Co3RhCu4Al8 in Imm2 was studied in PET-OMat-S (machine-learned potential), where its ΔEf equals -0.45 eV/atom.